AuBr$_4$Cl$_2$Cs$_2$Cu (I4/mmm, tetragonal), uniaxially strained by -3% along [100]
functional: DFT-HSE06
remark: doubtful
directional harmonic mean hole mass ⟨1/m$_h$*⟩⁻¹: 0.444 m_0